Calculated properties

When O solute atom at the [1-10]-axis Σ3 symmetric tilt CSL boundary on the (111) plane of bcc W (areal solute density 1/0.70 nm⁻²) is calculated with PBEsol (remark: only its sign in r2SCAN was checked against measurements), the Δ(2γ_int) per solute atom in the Rice-Wang model, solute at its most stable site on either fracture surface (negative = embrittling) is -1.05 eV. When hydrolysis of the Si–O bond in the SiO2 cluster model Si(OH)3-OSiH3 by H2O in aqueous solution (3 additional explicit water molecules, pure water, associative pathway, not the lowest one found) is calculated with PBE0-D3(BJ)/SMD//B3LYP-D4 (remark: this method missed its lab check), the Gibbs energy of activation at 25 °C taken as the largest increase from the reactants or any preceding minimum is 79.7 kJ/mol. We ran optB88-vdW//rev-vdW-DF2 on the reaction CH2CHC* + O* → CH2CC* + OH* on Ir(211) (remark: not checked against measurements) and found that its reaction energy relative to isolated adsorbed species, without coadsorbate interactions is -0.05 eV. When an In atom (bonded to 5 O; to 6 O without the defect; 3.68 Å from the defect) at interstitial H (charge -1; as a hydroxyl; nearest metals Zn at 2.3 Å, Zn at 2.5 Å, In at 2.6 Å, In at 2.6 Å and In at 2.9 Å) in amorphous In-Ga-Zn oxide (In:Ga:Zn = 3:1:2) is calculated with r2SCAN (remark: such values missed their lab check, which had only other elements; a learned potential made the glass; it may ionize in a larger cell; metals trap two of the electrons, and in HSE06 such forms are almost never as stable as charge +1), the C_Q(¹¹⁵In) is 193 MHz and the electric-field-gradient (EFG) asymmetry η is 0.26.